With PBEsol ΔSCF on HSE06 geometries, we obtain for a C atom (bonded to 1 F at 1.39 Å and 3 C at 1.63 Å; bonded to the added F; 0.9 Å into the 4H-SiC from the interface at the Si face (0001) of 4H-SiC) at a C dangling bond (backed by three C, a C on a Si site of the top layer) with added F (charge 0; 0.2 Å into the 4H-SiC from the interface at the Si face (0001) of 4H-SiC) in a stack of SiO2 on the polar faces of 4H-SiC (model 4) (remark: atoms' shifts narrowly missed their lab check; one small model of the interface) a C 1s binding energy shift with respect to the same atom without the defect of 2.07 eV, a C 1s binding-energy shift excluding final-state screening, vs. the same atom with no defect of 2.05 eV and a ΔEB^final(C 1s), screening term only, vs. the same atom without the defect of 0.02 eV.
With PBEsol ΔSCF on r²SCAN+rVV10 geometries, we obtain for a C atom (bonded to 2 H, C and Zn, and to Ru of the surface; one of 2 alike) of intact adsorbed ZnEt2 on bare, unpassivated (110) RuAl (surface coverage 1.00 nm⁻²) (remark: not checked against measurements; at best metastable, as a reacted form is lower) a core-level C 1s binding-energy shift (relative to C bonded to 2 H, C and Zn in gaseous ZnEt2, after adding the adsorbate-free surface's work function) of -1.00 eV.
With PBEsol ΔSCF on r²SCAN+rVV10 geometries, we obtain for a C atom (in C2H6Si; bonded to 3 H and Si; one of 2 alike) of the adsorbed product of the step O-H* + O-SiMe2(NMe2)* → (O)2SiMe2* + HNMe2 (earlier: SiMe2(NMe2)2 binds at O-H and loses NMe2 as HNMe2) on amorphous SiO2 surface with OH at an areal density of 4.1 nm⁻² (surface coverage 0.69 nm⁻²) (remark: not checked against measurements; one small patch, and a learned potential made the glass; the surface is metastable, as it has a lower form; the product may have lower forms) a C 1s core-level shift with respect to C bound to 3 H and Si in gaseous bis(dimethylamino)dimethylsilane of 0.49 eV.
Calculations on a C atom (in C2H6ClSi; bonded to 3 H and Si; one of 2 alike) of reacted SiMe2Cl2 (split into C2H6ClSi (on O and Ru) and Cl (on Ru)) on Ru(0001), with a quarter layer of O in hcp hollows (2×2) (coverage 0.99 per nm²) with r²SCAN ΔSCF on r²SCAN+rVV10 geometries (remark: not checked against measurements; other products may be lower; the hole is probably overscreened in this small cell) yield a core-level C 1s binding-energy shift (relative to C bonded to 3 H and Si in gaseous SiMe2Cl2, after adding the adsorbate-free surface's work function) of -0.87 eV and a final-state (screening) part of the C 1s shift (relative to C bonded to 3 H and Si in gaseous SiMe2Cl2, after adding the adsorbate-free surface's work function) of -1.56 eV.
With PBEsol ΔSCF on r²SCAN+rVV10 geometries, we obtain for a C atom (bonded to 3 H and C; one of 2 alike) of intact adsorbed AlMe2(OiPr) on clean Si(100)-p(2×2) surface with asymmetric dimers (surface coverage 0.85 nm⁻²) (remark: not checked against measurements; at best metastable, as a reacted form is lower) a C 1s binding energy shift relative to C bonded to 3 H and C in gas-phase AlMe2(OiPr) of -0.62 eV.
Calculations on a C atom (bonded to 2 O and C) of intact adsorbed tBuCOOH on Mo(110)-(2×1) with 0.5 ML of O in threefold hollow sites (surface coverage 0.89 nm⁻²) with r²SCAN ΔSCF on r²SCAN+rVV10 geometries (remark: not checked against measurements) yield a core-level C 1s binding-energy shift (relative to C bonded to 2 O and C in gaseous tBuCOOH, after adding the adsorbate-free surface's work function) of -1.97 eV, an initial-state part of the C 1s shift (relative to C bonded to 2 O and C in gaseous tBuCOOH, after adding the adsorbate-free surface's work function) of 2.07 eV and a final-state (screening) part of the C 1s shift (relative to C bonded to 2 O and C in gaseous tBuCOOH, after adding the adsorbate-free surface's work function) of -4.04 eV.
With r²SCAN ΔSCF on r²SCAN+rVV10 geometries, we obtain for a C atom (bonded to H, 2 C and Mg; C-C 1.40 to 1.45 Å, C-Mg 2.50 Å) of intact adsorbed MgCp2 on clean α-Al2O3(0001) surface (surface coverage 0.73 nm⁻²) (remark: not checked against measurements; partly dissociated, with a bond stretched by over 18%) a shift in carbon 1s binding energy from that of carbon bonded to H, 2 C and Mg in gaseous bis(cyclopentadienyl)magnesium of -1.16 eV, an initial-state part of the C 1s shift (relative to C bonded to H, 2 C and Mg in gaseous MgCp2) of -0.16 eV and a final-state (screening) part of the C 1s shift (relative to C bonded to H, 2 C and Mg in gaseous MgCp2) of -1.00 eV.
With r²SCAN ΔSCF on r²SCAN+rVV10 geometries, we obtain for a C atom (bonded to O and 2 C, and to Ir of the surface; C-O 1.40 Å, C-C 1.49 to 1.51 Å, C-surface Ir 2.18 Å) of intact adsorbed acetylacetone (enol) on clean Ir(111) (surface coverage 0.98 nm⁻²) (remark: not checked against measurements) a core-level C 1s binding-energy shift (relative to C bonded to O and 2 C in gaseous Hacac, 1.25, 1.43 and 1.50 Å from its heavy neighbours, after adding the adsorbate-free surface's work function) of -2.19 eV, an initial-state part of the C 1s shift (relative to C bonded to O and 2 C in gaseous Hacac, 1.25, 1.43 and 1.50 Å from its heavy neighbours, after adding the adsorbate-free surface's work function) of 1.06 eV and a final-state (screening) part of the C 1s shift (relative to C bonded to O and 2 C in gaseous Hacac, 1.25, 1.43 and 1.50 Å from its heavy neighbours, after adding the adsorbate-free surface's work function) of -3.25 eV.